First-principles data

## Ag2HgGeSe2S2 (space group Fmm2), (010) surface, ending in half a plane of Ag over Se, from the bulk band edges
r2SCAN+rVV10 results
ionization energy: 6.05 eV

## AgCSO3F3 (space group R-3), (10-11) surface, ending in F over AgO, from the bulk band edges
r2SCAN+rVV10 results
ionization energy: 6.65 eV

## Bi2SnTe4(10-110) slab (space group R-3m, no. 166), outermost layer Te, subsurface Bi, from the bulk band edges
DFT-HSE06 results
ionization energy: 4.82 eV

## Te3Tl2(001) slab (space group C2/c, no. 15), outermost layer a half-occupied layer of Te, subsurface Te and Tl, from the bulk band edges
DFT-HSE06 results
ionization energy: 4.92 eV

## InNi2O6Sb(11-20) slab (space group R3, no. 146), outermost layer O, subsurface O and O, from the bulk band edges
DFT-HSE06 results
ionization energy: 8.43 eV

## MoO3(10-1) slab (space group Pc, no. 7), outermost layer a half-occupied layer of O, subsurface O, from the bulk band edges
DFT-HSE06 results
ionization energy: 9.24 eV
observed: MoO3 (Pnma): ionisation energy 9.5 eV

## HfO8Sr6(210) slab (space group Fm-3m, no. 225), outermost layer O, subsurface Sr2HfO2, from the bulk band edges
DFT-r2SCAN results
ionization energy: 4.90 eV

## beta-BiF3(001) slab, outermost layer F (out of 3 F), subsurface 2 F (out of 3 F) and Bi, from the bulk band edges
DFT-r2SCAN results
ionization energy: 8.24 eV

## SrSi2O5 (space group Cmce), (001) surface, ending in Sr over 2 O, from the bulk band edges
DFT-HSE06 results
ionization energy: 5.85 eV

## PbAl2O4 (space group Ama2), (100) surface, ending in half a plane of PbO over AlO, from the bulk band edges
DFT-HSE06 results
ionization energy: 7.61 eV

## S3ScY(100) slab (space group Pnma, no. 62), outermost layer 2 S, subsurface Y, from the bulk band edges
DFT-HSE06 results
ionization energy: 6.41 eV

## C7H9BrCuN (space group C2/c), (100) surface, ending in 2 H over 2 H and 2 C, from the bulk band edges
r2SCAN+rVV10 results
ionization energy: 4.13 eV

## Ba2FN(0001) slab (space group R-3m, no. 166), outermost layer a half-occupied layer of F, subsurface Ba, from the bulk band edges
DFT-r2SCAN results
ionization energy: 2.91 eV

## BrOTi(001) slab (space group Pmmn, no. 59), outermost layer Br, subsurface Ti, from the bulk band edges
DFT-HSE06 results
ionization energy: 6.35 eV

## O4PtSn(211) slab (space group I41md, no. 109), outermost layer O, subsurface Pt, O, O and Sn, from the bulk band edges
DFT-r2SCAN results
ionization energy: 6.80 eV

## As4Ba4Hf(100) slab (space group P42/nmc, no. 137), outermost layer Ba (out of BaAs), subsurface As (out of BaAs) and Ba2HfAs2, from the bulk band edges
r2SCAN+rVV10 results
ionization energy: 2.95 eV